DFT results

Calculations on a slab model of the orthorhombic Pca21 ZrO$_2$ (011) surface (free-standing, 8 cation layers) (in-plane lattice biaxially strained by -1.5%, c is the polar axis, negative face decorated with H⁺ and positive face with OH⁻, each at 1 per 37 Å²) with r2SCAN+rVV10 (remark: not checked against measurements) yield an in-plane stress σ along the 5.19 Å cell vector (bulk reference at the same strain, + tensile, − compressive) of -6.21 GPa, an in-plane σ$_{bulk}$ perpendicular to the 5.19 Å cell edge at the same strain (σ > 0 in tension) of -5.15 GPa, an unsigned in-plane shear stress of the strain-matched bulk in the direction of the 5.19 Å cell edge of 0.01 GPa, a surface stress f$_{xx}$ (x along the 5.19 Å cell edge, tensile > 0) of -0.06 N/m, a surface stress perpendicular to the 5.19 Å cell edge (tensile positive) of 3.97 N/m and a shear surface stress abs(f$_{12}$) (axis 1 along the 5.19 Å lattice vector) of 0.07 N/m.
With PBE0-D3(BJ), we obtain for the gas-phase reaction Ti(OMe)4(NMe3) → Ti(OMe)4 + NMe3 a R(Ti-N_LG) in the reactant, LG = leaving group of 2.377 Å, a total Wiberg-Mayer bond order to the dissociating ligand of 0.21, a compliance-based force constant of the bond that breaks of 61 N/m, a QTAIM charge of the leaving ligand in the reactant of 0.07 e and an electronic dissociation energy to unrelaxed fragments of 103 kJ mol⁻¹.